Computed values

a freestanding (110)-oriented monoclinic Hf0.5Zr0.5O2 (P21/c) thin film with a thickness of 8 cation layers (Hf and Zr in alternate planes, with 5 H2O taken up on each face per 38 Å² cell) was studied in r2SCAN+rVV10 (remark: not checked against measurements; some molecules are loosely bound and turn easily; sensitive to the arrangement of H; the k-mesh can miss a band edge), where its bulk-based electron affinity of the surface with the higher vacuum level equals 2.52 eV and its bulk-based EA of the surface with the lower E_vac equals 2.28 eV.

Within one-shot HSE06 on r2SCAN+rVV10 orbitals and geometries, a freestanding ZrO2 membrane with (211) faces and 2 cation layers, derived from the antipolar orthorhombic Pbca polymorph (indexed on a 10.1 × 5.3 × 5.1 Å cell, bare) (remark: not checked against measurements; it may have no barrier to the lower form; only metastable; the k-mesh can miss a band edge) is found to have an electron affinity from the bulk CBM, averaged over both surfaces of 2.52 eV.

a Pca2_1 HfO2 (100) slab in vacuum (6 cation layers) (polar axis c, with 1 HF taken up on each face per 25 Å² cell) was studied in r2SCAN+rVV10 (remark: not checked against measurements; sensitive to the arrangement of H; the k-mesh can miss a band edge), where its electron affinity from the bulk CBM, averaged over both surfaces equals 3.09 eV.